- AlCl3 on clean monoclinic HfO2(-111), coverage 0.76 per nm², intact: RPBE-D3//r2SCAN+rVV10 (remark: not checked against measurements) adsorption energy relative to ½ Al2Cl6 -2.36 eV
- gaseous SeMe(NHMe), name: methyl(methylamido)selenium: ωB97X-D3(BJ) distance from central Se to ligand C 1.945 Å, distance between the selenium and nitrogen atoms 1.830 Å, angle subtended at Se by C and N 102 degrees